Computed values

Crystal, Symmetry, Case, Functional, Remark, Result
indium gallium aluminum antimonide In3GaAlSb5, R3m, -, r2SCAN+D4, -, electronic density of states near the Fermi level (within about 0.2 eV) 0.023 states/eV per atom
rock-salt BaO, Fm-3m, +1% biaxial strain in the (110) plane, r2SCAN, -, E_strained − E_unstrained 1.523 meV per atom; mean in-plane stress σ_∥ (positive = tensile) 1.314 GPa
Sr2Ag3In intermetallic, Cm, -, HSE12s, -, electronic density of states near the Fermi level (within about 0.4 eV) 0.486 states/eV per atom
β-germanium nitride, P63/m, -, PBEsol, -, minimum optical phonon frequency ω_min at the Γ point (imaginary modes negative) 105.5 cm⁻¹; mean phonon thermal conductivity κ_ph at a temperature of 300 K 48.22 W m⁻¹ K⁻¹; lattice thermal conductivity κ_⊥ (normal to c) at 300 K 29.45 W m⁻¹ K⁻¹; c-axis phonon thermal conductivity κ_ph at T = 300 K 85.76 W m⁻¹ K⁻¹; average κ_L at 300 K (isotopically pure) 54.78 W m⁻¹ K⁻¹
Ag2Fe2TeS3, C2, -, PBEsol, not the ground state; doubtful, formation energy -0.12 eV/atom
Mg2Zn3Se4Te, R3m, -, r2SCAN+D3(BJ), -, atomic volume 25.0 Å³/atom
MgIr2Ga intermetallic, Fm-3m, -, HSE12, without LO-TO splitting, maximum zone-center phonon frequency (no LO-TO splitting) 356 cm⁻¹
NbRhCo4 intermetallic, F-43m, -, PET-OMat-S (machine-learned potential), -, K_0 196 GPa
CoCu8 intermetallic, I4/mmm, -, PBEsol, -, K_0 173 GPa
Cd2SSe, Pmm2, -, HSEsol, -, calculated band-gap energy 1.57 eV
TaW2Ga intermetallic, P4/mmm, -, PET-OMAD-S (machine-learned potential), -, elastic stiffness c44 92.85 GPa; Poisson's ratio (Voigt–Reuss–Hill average) 0.325; longitudinal acoustic velocity (polycrystalline average) 4.619 km/s; polycrystalline transverse sound velocity 2.354 km/s; Debye temperature from elastic constants 313.0 K
InMnSn intermetallic, P4/nmm, -, HSE06, without LO-TO splitting, maximum zone-center phonon frequency (no LO-TO splitting) 174 cm⁻¹
Ca2Zn2SiGe, P-6m2, -, LDA, -, minimum optical phonon frequency ω_min at the Γ point (imaginary modes negative) 50.76 cm⁻¹
AgBiOTe, P4/nmm, -, SevenNet-l3i5 (machine-learned potential), -, K_0 67 GPa
V3In intermetallic, Pm-3n, -, r2SCAN, -, calculated density 7.343 g/cm3; average distance from each atom to its closest neighbor 2.546 angstrom; a-axis lattice constant 4.947 angstrom; average V-site bond length (14 nearest neighbors) 2.874 angstrom
bcc SF6, Im-3m, at 2 GPa, LDA, without LO-TO splitting, maximum zone-center phonon frequency (no LO-TO splitting) 887 cm⁻¹
Y4NiCu3 intermetallic, P4/mmm, -, HSE06, -, electronic density of states near the Fermi level (within about 0.2 eV) 0.625 states/eV per atom
GeS2, I-42d, -2.4% uniaxial strain along [110], r2SCAN, -, minimum optical phonon frequency ω_min at the Γ point (imaginary modes negative) 101.8 cm⁻¹
SrMgAg5, I-4m2, +1.5% uniaxial strain along [001], r2SCAN, without LO-TO splitting, maximum zone-center phonon frequency (no LO-TO splitting) 243 cm⁻¹
ZrMo3S5Te3, P3m1, -, rVV10, -, elastic stiffness c13 16.03 GPa; elastic stiffness c33 59.86 GPa; elastic stiffness c44 11.58 GPa; largest atomic spin magnetic moment 0.199 μ_B; Poisson's ratio (Voigt–Reuss–Hill average) 0.326
InGa2AlN2As2, Cm, -, r2SCAN, -, electronic density of states near the Fermi level (within about 0.2 eV) 0.057 states/eV per atom
hafnium gallium nitride Hf2GaN, R3m, -, SCAN, -, atomic volume 15.1 Å³/atom
Ca2Zn3CdSe4Te2, P1, -, r2SCAN, -, atomic volume 27.0 Å³/atom
La2Ga2TeSe3, Pm, -, PBEsol, doubtful, "orientationally averaged electronic relative permittivity ε_r,∞ 15.47; zero-frequency electronic refractive index (directional average) 3.934"